ωB97X-D3(BJ) gives gaseous ZrClBr3⁺ (doublet, cation of: tribromochlorozirconium) a maximum bond angle θ(Br-Zr-Cl) of 116 °.